Calculated properties

When orthorhombic Mn4Rh2As3 in Amm2, No. 38 is calculated with DFT-r2SCAN, the ⟨q_Bader⟩(Mn) is 0.85 e, the ⟨q_Bader⟩(Rh) is -0.49 e and the ⟨q_Bader⟩(As) is -0.81 e.

When RhBi4Te in C2/c is calculated with r2SCAN+rVV10, the ⟨q_Bader⟩(Rh) is -0.66 e, the ⟨q_Bader⟩(Bi) is 0.31 e and the ⟨q_Bader⟩(Te) is -0.57 e.

We ran r2SCAN+U+rVV10 on Cs3CuMn2Cl9 in C2/m and found that its ⟨q_Bader⟩(Cs) is 0.87 e, its ⟨q_Bader⟩(Cu) is 1.00 e, its ⟨q_Bader⟩(Mn) is 1.48 e and its ⟨q_Bader⟩(Cl) is -0.73 e.

When hexagonal Pr2Mn3Cu9P7 in P-6, No. 174 is calculated with DFT-r2SCAN, the ⟨q_Bader⟩(Pr) is 1.62 e, the ⟨q_Bader⟩(Mn) is 0.99 e, the ⟨q_Bader⟩(Cu) is 0.18 e and the ⟨q_Bader⟩(P) is -1.12 e.

We ran DFT-r2SCAN on tetragonal Ag2HfSn in P4/mmm, No. 123 and found that its ⟨q_Bader⟩(Ag) is -0.44 e, its ⟨q_Bader⟩(Hf) is 1.45 e and its ⟨q_Bader⟩(Sn) is -0.58 e.

We ran DFT-r2SCAN on La2GdMg3Rh2Pt in Amm2 and found that its ⟨q_Bader⟩(La) is 1.26 e, its ⟨q_Bader⟩(Gd) is 1.40 e, its ⟨q_Bader⟩(Mg) is 1.38 e, its ⟨q_Bader⟩(Rh) is -2.34 e and its ⟨q_Bader⟩(Pt) is -3.36 e.

We ran DFT-r2SCAN on monoclinic Pb3(AsO4)2 in P21/c, No. 14 and found that its ⟨q_Bader⟩(Pb) is 1.49 e, its ⟨q_Bader⟩(As) is 2.78 e and its ⟨q_Bader⟩(O) is -1.25 e.

When tetragonal Sc5RuIr4 in P4/mmm, No. 123 is calculated with DFT-r2SCAN, the ⟨q_Bader⟩(Sc) is 1.60 e, the ⟨q_Bader⟩(Ru) is -1.44 e and the ⟨q_Bader⟩(Ir) is -1.64 e.

When monoclinic Zr2NbSe4 in C2/m, No. 12 is calculated with DFT-r2SCAN, the ⟨q_Bader⟩(Zr) is 1.73 e, the ⟨q_Bader⟩(Nb) is 1.27 e and the ⟨q_Bader⟩(Se) is -1.18 e.

We ran DFT-r2SCAN on orthorhombic La4ZnSn3 in Pmm2, No. 25 and found that its ⟨q_Bader⟩(La) is 1.29 e, its ⟨q_Bader⟩(Zn) is -1.02 e and its ⟨q_Bader⟩(Sn) is -1.38 e.

When tetragonal RbMnBi in P4/nmm, No. 129 is calculated with r2SCAN+rVV10, the ⟨q_Bader⟩(Rb) is 0.71 e, the ⟨q_Bader⟩(Mn) is 0.64 e and the ⟨q_Bader⟩(Bi) is -1.34 e.

We ran DFT-r2SCAN on orthorhombic ZrNbO4 in Cmmm, No. 65 and found that its ⟨q_Bader⟩(Zr) is 2.69 e, its ⟨q_Bader⟩(Nb) is 2.56 e and its ⟨q_Bader⟩(O) is -1.31 e.

We ran DFT-r2SCAN on monoclinic K5U2O4F9 in C2/c, No. 15 and found that its ⟨q_Bader⟩(K) is 0.90 e, its ⟨q_Bader⟩(U) is 3.18 e, its ⟨q_Bader⟩(O) is -0.99 e and its ⟨q_Bader⟩(F) is -0.77 e.

When AgCdRhCl6 in P-31c is calculated with DFT-r2SCAN, the ⟨q_Bader⟩(Ag) is 0.69 e, the ⟨q_Bader⟩(Cd) is 1.22 e, the ⟨q_Bader⟩(Rh) is 1.02 e and the ⟨q_Bader⟩(Cl) is -0.49 e.

When Ti6Nb2Bi in P21/m is calculated with DFT-r2SCAN, the ⟨q_Bader⟩(Ti) is 0.48 e, the ⟨q_Bader⟩(Nb) is -0.76 e and the ⟨q_Bader⟩(Bi) is -1.37 e.

When rhombohedral Tl4CePu3S8 in R-3m, No. 166 is calculated with r2SCAN+rVV10, the ⟨q_Bader⟩(Tl) is 0.59 e, the ⟨q_Bader⟩(Ce) is 1.85 e, the ⟨q_Bader⟩(Pu) is 1.81 e and the ⟨q_Bader⟩(S) is -1.21 e.

When orthorhombic SrHo2O4 in Pnma, No. 62 is calculated with DFT-r2SCAN, the ⟨q_Bader⟩(Sr) is 1.57 e, the ⟨q_Bader⟩(Ho) is 2.14 e and the ⟨q_Bader⟩(O) is -1.46 e.

When monoclinic Sr3Ag2Bi4 in C2/m, No. 12 is calculated with r2SCAN+rVV10, the ⟨q_Bader⟩(Sr) is 1.38 e, the ⟨q_Bader⟩(Ag) is -0.28 e and the ⟨q_Bader⟩(Bi) is -0.90 e.

We ran DFT-r2SCAN on trigonal MgRhAg in P3m1, No. 156 and found that its ⟨q_Bader⟩(Mg) is 1.58 e, its ⟨q_Bader⟩(Rh) is -1.16 e and its ⟨q_Bader⟩(Ag) is -0.42 e.

When Ruddlesden-Popper Ba2ZrO4 in I4/mmm is calculated with DFT-r2SCAN, the ⟨q_Bader⟩(Ba) is 1.54 e, the ⟨q_Bader⟩(Zr) is 2.61 e and the ⟨q_Bader⟩(O) is -1.42 e.

When tetragonal MgTa2Ni9 in P4/mmm, No. 123 is calculated with DFT-r2SCAN, the ⟨q_Bader⟩(Mg) is 1.59 e, the ⟨q_Bader⟩(Ta) is 1.36 e and the ⟨q_Bader⟩(Ni) is -0.48 e.

When monoclinic Ba4ScPu3O12 in C2/m, No. 12 is calculated with r2SCAN+U, the ⟨q_Bader⟩(Ba) is 1.58 e, the ⟨q_Bader⟩(Sc) is 2.11 e, the ⟨q_Bader⟩(Pu) is 2.44 e and the ⟨q_Bader⟩(O) is -1.31 e.

When orthorhombic Ce2Ir5B4 in Fmmm, No. 69 is calculated with DFT-r2SCAN, the ⟨q_Bader⟩(Ce) is 1.57 e, the ⟨q_Bader⟩(Ir) is -0.66 e and the ⟨q_Bader⟩(B) is 0.04 e.

When La3CoSn3 in C2/m is calculated with DFT-r2SCAN, the ⟨q_Bader⟩(La) is 1.32 e, the ⟨q_Bader⟩(Co) is -0.35 e and the ⟨q_Bader⟩(Sn) is -1.20 e.